Compound  Symmetry  Method  Result
TiFe$_{2}$Pt  P4/mmm  r²SCAN  magnetisation 0.83 T; spin polarisation at Fermi level -92 %
Ba3YPd2O9  P-3m1  r²SCAN  magnetisation 0.055 T; spin polarisation at Fermi level -94 %
Cr$_{2}$O(PO$_{4}$)$_{2}$  Pnma  r2SCAN+U  magnetisation 0.29 T; spin polarisation at Fermi level 100 %
Mg2CrWO6  P21/c  r2SCAN+U  magnetisation 0.46 T